HSE06 gives Zr4CN2O (space group #65) an E_f of -1.89 eV atom⁻¹.

PET-OMat-S (machine-learned potential) gives Al3NiTa2 (space group #194) an E_f of -0.46 eV atom⁻¹.